Calculated properties

Within PBEsol on HSE06 geometries, a substitutional silver dopant in diamond cubic Si (charge -2, spin 1/2, about C1 symmetry, nucleus: Si with 3 Si at 2.32 to 2.36 Å and 1 Ag at 2.44 Å, with the most spin) (remark: the isotropic part lacks core polarization) is found to have an isotropic hyperfine constant a(²⁹Si) of -121 MHz and a silicon-29 dipolar hyperfine coupling constant (A∥ − A_iso)/2 of -20.3 MHz.